Simulation summary

GaInN₂ (P3m1), (101̄0) biaxial strain, ε = +1% | GGA-PBEsol | softest optical mode frequency at q = 0 (negative if unstable) 104.1 cm-1
GeSi7C8 (P3m1), -1.5% uniaxial strain along [0001] | GGA-PBE | strain averaged over the two transverse directions 0.140 %
Ga₃Ni₁₂V (P4/mmm) | GGA-PBE | ΔE_f -0.3 eV/atom
Ge2Si (Imm2), at 2 GPa | PET-MAD-S 1.6 (machine-learned potential) (remark: without LO-TO splitting) | ω_max(Γ) 413 cm-1
ZrPbN₂ (P3m1) | PBE+D3(BJ) (remark: doubtful) | ε_∞ (isotropic average) 7.765 | mean long-wavelength refractive index 2.787
Mo4S5SeTe2 (P3m1), -1.5% biaxial strain in the (0001) plane | rev-vdW-DF2 | average volume per atom 19 Å3/atom
PtSnSSe₃, two-dimensional crystal | GGA-PBE (remark: doubtful) | electron affinity χ 4.6 eV
Ti2SiO6 (C2), -3% uniaxial strain along [001], other dimensions held | GGA-PBEsol (remark: doubtful) | average electron effective mass 1.81 mₑ
Al₃Ga₄P₇ (R3m) | PET-MAD-S 1.6 (machine-learned potential) | elastic Debye temperature θ_D 458.1 K
SnGa₂Cd₃O₈ (Cm) | PBE+D3(BJ) (remark: doubtful) | hole conductivity effective mass (directional harmonic mean) 1.909 mₑ
SrMgCuP2 (P3m1) | RPBE | density of states within about 0.2 eV of the Fermi energy 0.507 states/eV per atom
Y₂GeMoS₈ (I4̄m2), (001) biaxial strain, ε = -3% | GGA-PBEsol | elastic strain energy 14.72 meV per atom | average of the two in-plane principal stresses (tension taken as positive) -3.419 GPa
Sn2SiGe3 (P3m1), -1% biaxial strain in the (0001) plane | GGA-PBEsol | lattice constant a 4.146 Å | lattice constant c 10.34 Å | density 5.215 g cm⁻³ | mean nearest-neighbor separation 2.508 Å | minimum distance from Sn to its nearest neighbors 2.584 Å | distance from Sn to its farthest first-shell neighbor 2.649 Å
SnMnO₃ (R3c), (0001) biaxial strain, ε = -1% | GGA-PBEsol | lattice constant a 5.309 Å | lattice constant c 14.23 Å | density 6.355 g cm⁻³ | mean nearest-neighbor separation 2.051 Å | minimum distance from Sn to its nearest neighbors 2.052 Å | distance from Sn to its farthest first-shell neighbor 2.129 Å
SrMg2Bi2 (P-3m1), -1.2% uniaxial strain along [11-20] | LDA | calculated direct band gap 0.637 eV
Hg₃Mg₂Te₅ (Imm2), +2.25% shear deformation between [100] and [010] | GGA-PBEsol | calculated direct band gap 0.315 eV